Computed values

Crystal	Symmetry	Functional	Remark	Result
CsFeI$_{4}$Rb	P-1, No. 2	r2SCAN+U+rVV10	-	nearest-neighbour bond length d(Fe–I) 2.64 Å; nearest-neighbour bond length d(Rb–I) 3.67 Å; nearest-neighbour bond length d(Cs–I) 3.81 Å
YbCdPb	P-62m	r2SCAN meta-GGA	-	reflectance at 450 nm 61 %; reflectance at 550 nm 60 %; reflectance at 633 nm 59 %; reflectance at 650 nm 59 %
TiCoIr2	P4/mmm	r2SCAN meta-GGA	-	ρλ along the worst axis 10.7 ×10⁻¹⁶ Ω m²
MnGaO3	Cmcm	HSE06 hybrid DFT	-	calculated energy gap 3.0 eV
IrSiU	Pnma, No. 62	r2SCAN meta-GGA	metallic, and in good metals electrons carry most of the heat	B/G 2.70; longitudinal wave velocity 4.17 km s⁻¹; transverse sound velocity 2.08 km s⁻¹; average sound speed v$_{avg}$ 2.33 km s⁻¹; T$_{D}$ 263 K; minimum phonon thermal conductivity 0.67 W/mK
AlGeN$_{2}$Sc$_{4}$	P-6m2, No. 187	r2SCAN meta-GGA	-	lightness (L*) 75; colour parameter a* 1; CIE 1976 b* coordinate 0.00; CIELAB chroma C* 1
Ca5Sb4	Cmce	HSE06 hybrid DFT	-	calculated energy gap 0.3 eV
AsPd$_{2}$PtSr	P4/nmm, No. 129	r2SCAN meta-GGA	-	elastic tensor component C$_{11}$ 148 GPa; elastic tensor component C$_{12}$ 63.2 GPa; elastic tensor component C$_{13}$ 102 GPa; elastic tensor component C$_{33}$ 182 GPa; elastic tensor component C$_{44}$ 50.1 GPa; elastic tensor component C$_{66}$ 40.8 GPa